When K3SnTe3 (monoclinic) is measured, the density is 3.66 g/cm³ (X-ray density). Within r²SCAN+rVV10, K₃SnTe₃ [P2₁/c, No. 14] is found to have a theoretical density of 3.71 g cm⁻³, a ΔE vs. competing phases of -57 meV/atom and a cohesive energy Ec of 2.95 eV atom⁻¹.
A (211) slab of ScZr₂Si₂ [P4/mbm, No. 127] was studied in r²SCAN+rVV10, where its surface energy γ equals 2.0 J/m^2.